| Formula | Theory | Remark | Hf-C distance in the transition state (breaking bond) [Å] | Magnitude of the transition state's imaginary frequency (rigid slab) [cm-1] | Net Bader charge on the adsorbate in the transition state [e] | Zero-point correction to the forward barrier [eV] |
|---|---|---|---|---|---|---|
| surface decomposition of Hf(CH2)* to Hf* + CH2* on the mixed Hf/N termination of HfN(100) | rev-vdW-DF2 | the program warned about an electronic state | 4.89 | 85 | -0.63 | 0.01 |